First-principles data

* indium(II) sulfide (No. 166): r²SCAN+rVV10 incompressibility 32 GPa
* VZnO3 (No. 62): r²SCAN+U incompressibility 212 GPa